DFT results

KNbO3 (Pm-3m) was studied in BLYP (remark: doubtful: it includes the strain energy of another functional's geometry), where its energy relative to the P4mm structure equals 9.16 meV/atom.
Within DFT-LDA, InCuSi (I4mm, No. 107) (remark: doubtful) is found to have a density of states within about 0.2 eV of the Fermi level of 0.433 states/eV per atom and a mean Fermi velocity of 10.23 10⁵ m/s.
WHfO<sub>5</sub> (I4mm, No. 107) was studied in revPBE (remark: doubtful), where its electron effective mass equals 0.45 electron masses.
Within r2SCAN+D3(BJ), tungstenite (tungsten disulfide) (P6<sub>3</sub>/mmc, No. 194) (ε = -2.25% along [11-20], all other strain components zero) is found to have a mean distance to the nearest neighbour of 2.391 Å, a shortest distance from S to its first shell of neighbours of 2.391 Å and a longest distance from S to its first shell of neighbours of 2.407 Å.
Within LAK, Mn<sub>3</sub>Li<sub>3</sub>SbO<sub>8</sub> (C2/m, No. 12) (+3.6% biaxial strain parallel to (001)) is found to have a theoretical band gap of 0.23 eV.
NbFeLiO<sub>4</sub> (Imma, No. 74) (ε = +2.4% along [100], all other strain components zero) was studied in DFT-LDA, where its mean distance to the nearest neighbour equals 1.996 Å, its shortest distance from Li to its first shell of neighbours equals 2.004 Å and its longest distance from Li to its first shell of neighbours equals 2.006 Å.
Within DFT-LDA, GaIn<sub>2</sub>P<sub>3</sub> (P3m1, No. 156) is found to have a formation energy of -0.25 eV per atom.
Within RPBE, VHfO<sub>4</sub> (Pc, No. 7) (remark: doubtful: it includes the strain energy of another functional's geometry) is found to have a formation energy of -2.89 eV per atom.
Within r²SCAN, FePt (R-3m, No. 166) (-3% biaxial strain parallel to (0001)) (remark: not the ground state; doubtful: it includes the strain energy of another functional's geometry) is found to have an energy relative to the unstrained cell of 85.86 meV/atom.
ordered Ba<sub>0.5</sub>Sr<sub>0.5</sub>ZrO<sub>3</sub> (Pmm2, No. 25) was studied in GGA-PBE (remark: doubtful), where its hole mass (harmonic mean over directions) equals 1.462 m_e.
ordered Ta<sub>0.5</sub>Nb<sub>0.5</sub>Ru (P4/mmm, No. 123) was studied in LAK, where its density of states within about 0.2 eV of the Fermi level equals 0.809 states/eV per atom.
Ge7C (P3m1) (-0.8% biaxial strain in the (0001) plane) was studied in GFN1-xTB (tight binding), where its density of states within about 0.2 eV of the Fermi level equals 0.138 states/eV per atom, its energy relative to the unstrained cell equals 1.373 meV/atom and its mean in-plane stress, positive in tension equals -1.364 GPa.